DFT results

| formula | space group | system | method | remark | ΔEf [eV per atom] |
|---|---|---|---|---|---|
| A15 Nb3Ga | - | - | DFT (r2SCAN) | - | -0.2 |
| BaGaAl | P-6m2 | - | hybrid DFT (HSE06) | doubtful: it includes the strain energy of another functional's geometry | -0.4 |
| 1T-CrTe2 | - | two-dimensional structure, layer count 1 | DFT (LDA) | doubtful: it includes the strain energy of another functional's geometry | 0.0 |
| BaSr3Pt8Ge2Sb6 | Fmm2 | - | DFT (r2SCAN) | - | -0.9 |